DFT results

formula, space group, method, remark, energy of mixing from CaZn2GaAl and LiZn2GaAl in the I-4m2 structure [meV/atom]
LiCaZn4Ga2Al2, C222, r2SCAN, doubtful: the cell and its end members may not have kept one structure, 4.060